crystal; symmetry; system; theory; nitrogen-14 hyperfine interaction tensor eigenvalue closest to zero [MHz]; intermediate-magnitude principal value of the ¹⁴N hyperfine tensor [MHz]; largest-magnitude principal value of the ¹⁴N hyperfine tensor [MHz]; core spin-polarisation contribution to the ¹⁴N Fermi contact term [MHz]
wurtzite gallium nitride; P63mc, no. 186; molybdenum substituting for gallium (Mo_Ga), charge +1, spin 1, about C3v symmetry, nucleus: N with 1 Mo at 1.97 Å and 3 Ga at 1.98 to 1.99 Å, 1.97 Å from the atom with the most spin, mean of 3 alike; HSE; -1.27; -2.41; -4.38; -0.34
2H-aluminum nitride; -; molybdenum substituting for aluminum (Mo_Al), charge +2, spin 1/2, about Cs symmetry, nucleus: N with 1 Mo at 1.88 Å and 3 Al at 1.95 to 2.01 Å, 1.88 Å from the atom with the most spin; HSE; 0.86; -3.75; -4.75; 0.05
hexagonal boron nitride; -; silicon–magnesium complex (Si_B–Mg_B), at the measured lattice, charge +1, spin 1/2, about C1 symmetry, nucleus: N with 3 B at 1.44 to 1.45 Å, 2.39 Å from the atom with the most spin; HSE; 6.10; 6.29; 14.0; -2.33